DFT results

r²SCAN+rVV10 gives a W atom (in Cl4W; bonded to 4 Cl, and to 2 Ru and 2 Al of the surface) of reacted WCl6 (split into Cl4W (on Al and Ru) and 2 × Cl (on Al and Ru)) on clean RuAl(110) (surface coverage 1.00 nm⁻²) (remark: other products may be lower) a shortest bond length W-Cl of 2.27 Å, a longest bond length W-Cl of 2.67 Å, a shortest bond length W-Ru (to the surface) of 2.40 Å, a longest bond length W-Ru (to the surface) of 2.51 Å, a shortest bond length W-Al (to the surface) of 3.03 Å and a longest bond length W-Al (to the surface) of 3.12 Å. r²SCAN+rVV10 predicts that a W atom (in Cl2W; bonded to 2 Cl, and to 4 Si and 3 Co of the surface) of reacted WCl5 (split into Cl2W (on Co and Si), 2 × Cl (on Si) and Cl (on Co and Si)) on CoSi₂(111) (bare, Si-Co-Si termination) (surface coverage 0.91 nm⁻²) (remark: other products may be lower) has a shortest bond length W-Cl of 2.28 Å, a longest bond length W-Cl of 2.61 Å, a shortest bond length W-Si (to the surface) of 2.41 Å, a longest bond length W-Si (to the surface) of 2.59 Å, a shortest bond length W-Co (to the surface) of 2.59 Å and a longest bond length W-Co (to the surface) of 2.73 Å.